Computed values

BaLa2HfO6 (#14); WC (remark: doubtful); hole mass (harmonic mean over directions): 2.977 m_e
hcp elemental lithium, (0001) face, 15.0 Å thick film; PET-OMat-S (machine-learned potential); surface energy: 0.45 J/m2
Sn2BiSb3Te8 (#6), two-dimensional crystal, 1L; r²SCAN+rVV10; hole mass (harmonic mean over directions): 0.164 m_e
Ga3AlO6 (R3), neutral Al-on-Ga antisite (site 1 of 3), 40-atom cell, from the pure elements; MACE-MPA-0 (machine-learned potential); formation energy: -2.81 eV
Mg3F2Br4 (#139), (100) face, 3.9 Å thick film; GGA-PBE; mean distance to the nearest neighbour: 2.257 Å; distance between the film's outermost nuclei: 3.564 Å; shortest distance between two atoms: 1.781 Å
rock-salt YAs (Fm-3m), (001) surface, 11.5 Å film; r²SCAN; work function: 3.89 eV
TaWN2 (Pmc21); PET-MAD-S 1.6 (machine-learned potential); volume: 10.4 Å³/atom
Zr5C2N3 (#166); PET-OMAD-S (machine-learned potential); shear modulus (Hill average): 147.1 GPa; Young's modulus (Hill average): 363.8 GPa; elastic constant C11: 418.2 GPa; elastic constant C12: 125.8 GPa; elastic constant C13: 149.2 GPa; elastic constant C33: 388.5 GPa
NbMo (#65), (100) face, 12.8 Å thick film; PW91 (remark: doubtful: it includes the strain energy of another functional's geometry); surface energy: 2.99 J/m2
Cu2InGaO4 (Pmma), neutral In vacancy, 32-atom cell; r²SCAN+rVV10; net spin moment of the cell: 3 μB; largest spin moment on one atom: 0.267 μB
SiNb2N3 (#164), (10-10) face, 5.0 Å thick film; GGA-PBE; surface energy: 1.66 J/m2
β-trigermanium tetranitride (#176), (0001) face, 7.7 Å thick film; HSE; electron affinity: 4.79 eV
Si4Sn3Ge (#6); GGA-PBE; energy of mixing from SiSn and SiGe in the R-3m structure: 27.14 meV/atom
BaNbO3 (P63/mmc), neutral H interstitial, 30-atom cell; DFT-LDA; density of states within about 0.4 eV of the Fermi level: 0.217 states/eV per atom
Pb3ZrTi2O9 (#99), neutral vacancy on the Ti sublattice (site 2 of 2), 30-atom host supercell; GGA-PBE (remark: doubtful: the result may have an error that comes from the set-up or the analysis); mean outward shift of the defect site's first shell of neighbours: 0.774 Å
CoNi3Si8 (#221), neutral vacancy on the Si sublattice, 24-atom supercell, referenced to the pure elements; PET-OMat-S (machine-learned potential); formation energy: 1.48 eV
In4As3Sb (#156), (11-20) face, 6.7 Å thick film; PET-OMat-S+D3(BJ) (machine-learned potential); surface energy: 0.57 J/m2
GeI2 (R-3m); rVV10; elastic constant C44: 5.75 GPa; Poisson's ratio (Hill average): 0.300
FeNiSe2 (#164); MACE-MPA-0 (machine-learned potential); bulk modulus: 63 GPa
GaAlNAs (#156), neutral Ga on the Al site, 36-atom supercell, referenced to the pure elements; r²SCAN; formation energy: 0.74 eV
Si4GeC3 (#215); r²SCAN; density of states within about 0.4 eV of the Fermi level: 0.100 states/eV per atom
TiSn3O8 (#65), neutral H in an interstitial position, 24-atom host supercell; GGA-PBEsol (remark: doubtful); net spin moment of the cell: 0.318 μB; largest spin moment on one atom: 0.159 μB
Li2HCl (R-3m), (10-10) surface, 6.7 Å film; revPBE+D3(BJ); electron affinity: 1.65 eV
Mg2SiO4 (Fd-3m), neutral O vacancy, 56-atom cell; r²SCAN+D3(BJ); calculated widest gap near the Fermi level: 3.881 eV; calculated gap between filled and empty levels: 3.881 eV; vs measured: undoped Mg2SiO4 (forsterite, Pnma): band gap = 8.7 eV (300 K, normal-incidence specular reflectance)